At the r2SCAN shifted to the HSE06 gap + spin-orbit coupling level, BiIIn2Se4 (Pnma) shows a theoretical E_onset − Eg of 0.04 eV, a threshold energy for direct absorption of 10 per micrometer of 2.29 eV, a direct optical absorption coefficient α at λ = 589 nm of 7.2 per μm and an ideal PCE at 0.5 μm absorber thickness (direct transitions only) of 25.8 %.
According to r2SCAN+rVV10, Cs3Tm2BiSe6 (C2/m) has a Cs 5p electron count per atom (filled states) of 6.0, a cesium 5p band centre (filled states only, valence band top at zero) of -8.34 eV, a Tm 5d electron count per atom (filled states) of 1.8, a Bi 6s electron count per atom (filled states) of 2.0, a bismuth 6s band centre (filled states only, valence band top at zero) of -9.68 eV and a Bi 6p electron count per atom (filled states) of 2.2.
At the r2SCAN+rVV10 level, Br7KSn2Tl2 (Imm2) shows an n-type DOS effective mass of 2.3 m_e, a conduction band effective density of states Nc at 300 K of 8.6e+19 per cm³, an energy separation to the next conduction band of 0.00 eV, an effective mass of holes of 0.39 m_e, a hole density-of-states effective mass of 3.5 m_e and an effective valence band density of states (300 K) of 1.6e+20 per cm³.
At the DFT (r2SCAN) level, NbPt2Ti (P4/mmm) shows an avg. spin mag. moment per Ti (own + induced) of 0.71 μ_B.
As measured, Co2O4Si (orthorhombic, Pnma) has a Curie-Weiss temperature of -65 K. At the r2SCAN+U level, γ-Co2O4Si shows a Weiss temperature θW of 68 K.
According to hybrid DFT (HSE06), CrMo2Si6 (C222) has a theoretical minimum direct band gap of 0.86 eV and a theoretical band gap in the presence of spin-orbit coupling of 0.57 eV.
At the r2SCAN+rVV10 level, CsRbSeSiTe2 (C2/m) shows an electron effective mass of 1.00 m_e.
At the r2SCAN+U level, CsF6W (C2/c) shows a volume per atom of 19 A^3/atom.
According to hybrid DFT (HSE06), Cl6CsLiMn (P312) has a theoretical minimum direct band gap of 2.39 eV.
According to DFT (r2SCAN), InRu2V (P4/mmm) has an elastic stiffness constant C11 of 342 GPa, an elastic stiffness constant C12 of 174 GPa, an elastic stiffness constant C13 of 168 GPa, an elastic stiffness constant C33 of 268 GPa, an elastic stiffness constant C44 of 106 GPa and an elastic stiffness constant C66 of 110 GPa.
At the DFT (r2SCAN) level, B2Os2Th (Fddd) shows an absorption cross section per particle volume (C_abs/V) for a small sphere immersed in water, 400 to 700 nm of 11 μm²/μm³ and an absorption cross section per particle volume (C_abs/V) for a small sphere immersed in water, 700 to 1350 nm of 4.2 μm²/μm³.
At the DFT (r2SCAN) level, GdFe2AsN (Cmcm) shows a mean Bader effective charge QB of Gd of 1.75 e, a mean Bader effective charge QB of Fe of 0.50 e, a mean Bader effective charge QB of As of -1.10 e and a mean Bader effective charge QB of N of -1.66 e.
At the r2SCAN+rVV10 level, Au2Cl2S (P-1) shows an elastic stiffness constant C11 of 72.9 GPa, an elastic stiffness constant C12 of 26.0 GPa, an elastic stiffness constant C13 of 25.1 GPa, an elastic stiffness constant C22 of 54.1 GPa, an elastic stiffness constant C23 of 18.3 GPa and an elastic stiffness constant C33 of 35.7 GPa.
According to DFT (r2SCAN), MgTcF6 (P-31c) has an electron effective mass of 31.00 m_e.
According to r2SCAN+rVV10, CsPmS3Sn (P21/m) (remark: 4f levels left out) has a ΔE_hull of 27 meV per atom, a density ρ of 4.19 g cm⁻³ and an energy of formation including the spin-orbit interaction of -1.574 eV/atom.
At the DFT (r2SCAN) level, CuF2 (Pbca) shows a magnetic moment of 0.0 μ_B/atom.
At the r2SCAN+rVV10 level, AsBa8N4 (C2/m) shows a magnetic moment of 0.1 μ_B/atom.
At the DFT (r2SCAN) level, La3Si4Zn2 (C2/m) shows a zz component of the Zn electric-field-gradient tensor in its principal axis system of 2.41 ×10²¹ V/m², an EFG asymmetry parameter η at the Zn site of 0.43, a magnitude of the Zn quadrupole coupling constant of 7.10 MHz and a frequency of the uppermost Zn NQR line of 2.06 MHz.
At the r2SCAN+rVV10 level, Ce2PaRb2Se6 (C2/m) shows a magnetization of 0.030 T.
At the DFT (r2SCAN) level, La2Pt4GaP3 (P-4m2) shows a Drude plasma energy ħΩ_p of 4.07 eV, a √⟨v_F²⟩ of 5.78 ×10⁵ m/s, a product of resistivity and mean free path of 17.8 ×10⁻¹⁶ Ω m², a minimum plasma frequency of 3.28 eV, a largest principal value of ωp of 4.41 eV and a ρλ product along the best axis of 15.0 ×10⁻¹⁶ Ω m².
At the DFT (r2SCAN) level, LaPd5Sn2 (Immm) shows a lanthanum 5d density of states at the Fermi energy per eV per lanthanum atom of 0.69, a lanthanum 4f density of states at the Fermi energy per eV per lanthanum atom of 0.088, a palladium 4d density of states at the Fermi energy per eV per palladium atom of 0.38, a tin 5s density of states at the Fermi energy per eV per tin atom of 0.054 and a tin 5p density of states at the Fermi energy per eV per tin atom of 0.66.
According to DFT (r2SCAN), Mg2Cu3Al (P63/mmc) (remark: metallic, and in good metals electrons carry most of the heat) has a Pugh ratio (K/G) of 1.62, a longitudinal speed of sound of 5.98 km s⁻¹, a transverse sound velocity of 3.48 km s⁻¹, a mean sound velocity vm of 3.86 km s⁻¹, a Debye temp. of 470 K and a κL,min of 1.2 W/m·K.
According to DFT (r2SCAN), Ti4Ge2CN (P-3m1) has a bare intraband plasma frequency ħω_p of 4.80 eV, a smallest principal value of unscreened ħω_p of 3.47 eV, an energy of the lowest-lying plasmon of 17.05 eV, a solar absorptance at zero transmittance of 44 %, a daylight transmittance of a 10 nm film of 25 % and a width of the hyperbolic region of 0.00 eV.
At the DFT (r2SCAN) level, Cu5Pd4Ti (P-1) shows a real part of the dielectric function at 633 nm of -5.0 and an imaginary relative permittivity (2nk) at 633 nm of 36.